Simulation summary

Compound, Symmetry, Case, Method, Remark, Result
"coherent, periodic (001) multilayer of perovskite-phase BaTiO3 and CaTiO3", -, "1 and 1 cation planes in turn, stress-free, space group Pmm2, pseudocubic axes a ≤ b", PBEsol on r2SCAN+rVV10 geometries, not checked against measurements, average a-axis dynamical effective charge of titanium 6.83 e; ⟨Z*_bb⟩ of Ti 5.45 e; mean Z*_cc(Ti) 6.80 e; average a-axis dynamical effective charge of oxygen -3.15 e; ⟨Z*_bb⟩ of O -2.73 e; mean Z*_cc(O) -3.14 e
InAl3As4, P-43m, "Ir on In's site, an ordered alloy", r2SCAN with HSE06 band edges, -, most positive thermodynamically stable charge state 2 e; lowest stable charge state -1 e
Nb2N, "P-31m, No. 162", "vacancy-assisted La migration, substitutional on the Nb site, paired with a Nb vacancy, chemical potentials limited by the elemental phases or spontaneous vacancy formation, competing compounds neglected", RPBE on r2SCAN geometries, the same calculation in r2SCAN missed its lab check; diffusion in real samples may be far faster, "activation energy of diffusion with equilibrium vacancies, Nb-rich 5.34 eV; activation energy of diffusion with equilibrium vacancies, N-rich 4.13 eV"
"BaZrO3 (perovskite, 8 f.u. cell, 1 In in place of Zr, 1 F in place of O)", -, "min-energy config. found, stress = 0, SG Pm", r2SCAN+rVV10, not checked against measurements; its symmetry isn't settled, effective coordination number (ECN) of zirconium 6; greatest distance of any Zr atom from its ideal site 0.11 Å; mean distance between indium and its coordinating neighbours 2.135 Å; shortest bond distance involving indium 2.093 Å; effective coordination number (ECN) of indium 5.9; greatest distance of any In atom from its ideal site 0.07 Å
NiF2 (110), -, "ligand transfer F* + AlCl(CH3)2 → Cl* + AlF(CH3)2, which hands Cl to a top Ni atom (originally bonded to 5 F), 1.20 nm² surface cell", r2SCAN+rVV10, this method missed its lab check on barriers; no saddle was found; the ligand ends on another atom, activation barrier relative to the adsorbed state 1.78 eV
Fe, "Im-3m, No. 229", "(100) cleavage through a layer of interstitial H, hydrogen sheet concentration 3.22/nm², equivalent to 1 in every 4 primitive planar cells, neutral supercell, split at an interlayer distance of 1.39 Å", DFT-PBEsol, -, largest magnetic moment on any atom after rigid separation by 2.2 Å 2.90 μ_B; maximum local magnetic moment at large rigid separation 2.88 μ_B
amorphous In-Zn-O with In:Zn = 1:2, -, "O atom (bonded to 1 In and 3 Zn; 3.32 Å from the defect) at interstitial H (charge -1; as a hydroxyl; nearest metals Zn at 2.2 Å, Zn at 2.5 Å, Zn at 2.6 Å, In at 2.8 Å and In at 2.9 Å)", HSE06 on r2SCAN geometries, "such values missed their lab check; a learned potential made the glass; it may ionize in a larger cell; metals trap two of the electrons, and in HSE06 such forms are almost never as stable as charge +1; the sign means little, as η is near 1", C_Q(¹⁷O) -2.03 MHz
"La2O3(0001) (hexagonal, bare surface)", -, "reaction La(tfac)* + Htfac(g) → La(tfac)2* + H* (on O) (tfac = trifluoroacetylacetonate) at a top La atom (originally bonded to 6 O), 1.20 nm² surface cell", RPBE//r2SCAN+rVV10, not checked against measurements; crowded by its periodic images, ligand uptake energy (negative = exothermic) -0.60 eV
rocksalt MgO, -, "Cd_Mg center, charge +1, spin 1/2, about D2h symmetry, nucleus: Mg with 6 O at 2.06 to 2.15 Å, 2.15 Å from the atom with the most spin, mean of 4 alike", DD-PBE0 on HSE06 geometries, the isotropic part lacks core polarization, A_iso(²⁵Mg) 1.17 MHz; axial component b of the ²⁵Mg hyperfine tensor (A_∥ = A_iso + 2b) 0.06 MHz
"initially bare GaN(10-10), after replacing 2 N by 3 O at 6.1 places per nm²", -, "reaction 2 N(surface) + 3/2 O2(g) → 3 O(surface) + N2(g), 0.99 nm² surface cell", r2SCAN+rVV10, not checked against measurements, "integral reaction energy at this coverage, averaged from zero coverage -8.40 eV"
vitreous InGaZnO4, -, "reaction In-O + NH3 → In-NH2 + H-O of one molecule with one In-O bond, one typical site with d(In–O) = 2.14 Å, CN(attacked In) = 6 O, CN(leaving O) = 1 Ga + 2 In, angles at O = 120° and 131° to this bond", transition-state theory on r2SCAN+rVV10, "not checked against measurements; a learned potential made the glass; other bonds change too; rough, as the saddle's unstable mode wasn't resolved; no tunnelling or back reaction", "log10 of the frequency factor in s⁻¹ at 25 °C, zero-point term included 14.6; log10 of the frequency factor in s⁻¹ at 400 °C, zero-point term included 13.5; log10 of the frequency factor in s⁻¹ at 900 °C, zero-point term included 13.2"
"the aqueous conversion of [Hf(C6H4O2)2(H2O)3] (pentagonal bipyramidal, singlet, ligand bound by 4 phenolic O) to [Hf(C6H4O2)(C6H5O2)(OH)(H2O)2] (pentagonal bipyramidal, singlet, ligand bound by 3 phenolic O and 1 phenolic OH, protonated at coordinated phenolic O)", -, "balanced by liquid water; ligand, in any protonation state: catecholate", ωB97M-V/SMD//B3LYP-D4 with 12 explicit outer waters and a learned potential's vibrations, not checked against measurements; unsure by about 10 kJ/mol, ΔG°(25 °C) 25.0 kJ mol⁻¹
α-cristobalite SiO2(101) at a single-silanol coverage of 4.9 groups/nm², -, "etch step (*CH2)SiF(CH3)2 + HCl(g) → *CH3 + SiClF(CH3)2(g) (HCl breaking the last Si-C back bond), 1.63 nm² surface cell", r2SCAN+rVV10, -, Si-Cl distance at the transition state (a bond that the reaction forms) 2.50 Å; C-H distance at the transition state (a bond that the reaction forms) 1.26 Å; chlorine–hydrogen separation in the transition state for the bond that breaks 1.74 Å; silicon–carbon separation in the transition state for the bond that breaks 2.13 Å; lower-bound value of the transition structure's imaginary frequency 389 1/cm
PF3-precovered Mo(110) (3.6 PF3 per nm²) with adsorbed N2H4, -, surface cell area 1.12 nm², rev-vdW-DF2, this method missed its lab check on clean surfaces, "ΔE_ads (negative for stable adsorption) -2.38 eV; E_ads − E_ads(clean surface), positive if weaker -0.65 eV"
"SiHI2 on the Si-terminated CoSi2(111) surface bearing 1.3 N,N′-diisopropylacetamidinate ligands per nm²", -, "1.49 nm² cell, iPr-amd: N,N'-diisopropylacetamidinate", rev-vdW-DF2, -, nearest-neighbour Si_ads–Co_surf distance 2.25 Å; shortest bond from adsorbate Si to surface Si 2.80 Å; longest I-Si bond length in the adsorbate 2.59 Å; Si-H bond length of the adsorbed species 1.51 Å
Ti–O bond cleavage in Ti(OH)F2-OTi(OH)3 (a cluster model of TiO2) by F⁻ in aqueous solution, -, "extra explicit H2O: 3, etchant: 1 mol/L, path: alternative to lowest found, mechanism: metal binds incoming group first", ωB97M-V/C-PCM//B3LYP-D4, "this method missed its lab check; rough, as a constrained structure stands in for a saddle; the metal has fewer neighbors than in many solids, so may react far more easily than its film; the metal may hold too few waters; ωB97M-V's barriers on metals are below measured ones; forms with a further bridge, which can be much lower, were left out", Gibbs free energy of activation ΔG‡ at 25 °C for the greatest climb from the reactants or any previously reached minimum 62.2 kJ mol⁻¹
monoclinic HfO2, P21/c, "Nb on Hf's site next to interstitial H, charge -1, C1 symmetry, atom: the defect's H, with 1 Nb, 3 O and 1 Hf as neighbours", DFT-r2SCAN, -, on-site IFC along the stiffest principal axis (rest of the lattice fixed) 11.4 eV/Å²; on-site force constant along the intermediate principal axis (all other atoms fixed) 5.52 eV/Å²; minimum principal value of the onsite force-constant tensor Φ_ii (all other atoms clamped) 3.13 eV/Å²; harmonic ZPE(H) − ZPE(D) 70 meV
short-circuited IrO2(100)/HfO2(001)/IrO2(100) capacitor with a polar Pca2_1 film and O-terminated electrodes, -, "8 cation planes thick, rutile IrO2 strained to fit the film, abrupt single-domain model, polarization counted from cubic fluorite, polarized from bottom to top, with one O moved from the film's outermost layer into the electrode at the top interface, one per 79 Å², neutral cell", r2SCAN+rVV10, not checked against measurements; the electrode is strained by up to 5.1%; the film became distorted at an interface, defect-induced Bader electron gain of the bottom electrode's own atoms -0.05; Bader electron transfer from the defect to the top electrode atoms 0.56; Bader charge of the displaced O -0.44 e; depth of the moved O beyond the electrode's interfacial metal plane 1.90 Å
Ti3AlC(001)/m-HfO2(001)/Ti3AlC(001) stack, -, O atom (bonded to 3 Hf at 2.01 to 2.12 Å; 2.6 Å from the defect's centre; 3.5 Å into the monoclinic HfO2(001) from the electrode's outer plane) at interstitial O (1.9 Å into the monoclinic HfO2(001) from the electrode's outer plane) in a stack, LAK ΔSCF on r2SCAN geometries, atoms' shifts narrowly missed their lab check; one small model of the interface; the stack's own moments are left out; the oxide's binding energies are probably too high, Fermi-level-referenced O 1s binding energy (calibrated with one measured line) 531.22 eV
"Si(111), with one OH on each top Si atom", -, "etch step (*Si)3Si(OH) + H2O(g) + H2O(g) → (*Si)2Si(OH)2 + *SiH + H2O(g) (H2O breaking the Si-Si back bond, with a second H2O as the proton's relay), 1.15 nm² cell", HSE06-D3(BJ)//r2SCAN+rVV10 with a CCSD(T) cluster correction, not checked against measurements, E(slab with both reactants co-adsorbed) − E(slab) − ΣE(isolated molecules) -1.59 eV; ΣE(isolated products) − ΣE(isolated reactants) -0.21 eV; energy change on forming the adsorbed products from the separated reactants -0.94 eV
alpha-Ti, -, "nearest-neighbor Pd_Ti–V_Ti pair, lowest-energy structure on the migration pathway", DFT-r2SCAN, a rival form or path lies close; the same calculation in PBEsol missed its lab check, minimum principal component of the elastic dipole tensor (positive = expansive) -8.9 eV; intermediate principal elastic dipole component (sign convention: positive = expansive) -6.9 eV; maximum eigenvalue of the elastic dipole tensor P_ij (positive = expansive) -5.1 eV
Cu2O, "Pn-3m, No. 224", "nearest-neighbor V_O–H_i pair, minimum-energy configuration at every charge state", DFT-HSE06, not checked against measurements, "change in defect formation energy at -1.5% volumetric strain under hydrostatic deformation, charge state -1, Fermi level at the VBM -173 meV; change in defect formation energy at +1.5% volumetric strain under hydrostatic deformation, charge state -1, Fermi level at the VBM 155 meV; formation energy shift for q = -1 at E_F = E_V under -2% in-plane biaxial strain on (001), energetically preferred orientation -164 meV; formation energy shift for q = -1 at E_F = E_V under +2% in-plane biaxial strain on (001), energetically preferred orientation -65 meV; E_form(ε = -1%) − E_form(ε = 0), uniaxial σ ∥ [110], q = -1, E_F = E_V, lowest-energy orientation -52 meV; E_form(ε = +1%) − E_form(ε = 0), uniaxial σ ∥ [110], q = -1, E_F = E_V, lowest-energy orientation -12 meV"
Ru(acac)3* → Ru(CH3C(O)CHC(CH2)O)(acac)2* + H* on C2H5-modified Ru(0001) (C2H5 coverage 3.1 nm⁻²), -, "1.59 nm² cell, acac: acetylacetonate", harmonic transition-state theory on RPBE//rev-vdW-DF2, "any barrier to entering the layer is left out; may be too fast, as any rise to the separated fragments isn't counted", "common logarithm of the reaction probability per surface collision from the gas phase at 300 °C, layer blocking not included -32.5"
amorphous In-Ga-O with In:Ga = 3:1, -, "O atom (neighbours In at 2.06 Å (which has 5 O), In at 2.09 Å (4 O), In at 2.14 Å (6 O); 3.53 Å from the defect) at an O vacancy (charge +2; the missing O was bonded to 3 In; nearest metals In at 2.5 Å, In at 2.6 Å, In at 2.9 Å, Ga at 3.1 Å and In at 3.2 Å)", r2SCAN ΔSCF, "not checked against measurements; a learned potential made the glass; includes a lasting rearrangement of the glass; without the cell's charged background, about 0.2 eV higher per unit of positive charge", core-electron binding energy shift ΔCEBE of O 1s from the O mean in the defect-free film 0.31 eV